Pd₄Si (P4/nmm), +2.4% shear strain between [100] and [001]
functional: DFT-PBEsol
density of states within about 0.2 eV of the Fermi level: 0.393 states/eV per atom
energy relative to the unstrained cell: 1.542 meV/atom
shear stress: 1.376 GPa

TiTaCo3Ni (R3m)
functional: DFT-r2SCAN
remark: doubtful
density of states within about 0.2 eV of the Fermi level: 1.047 states/eV per atom
spin polarisation near the Fermi level: -20.85 %
largest spin moment on one atom: 1.501 μB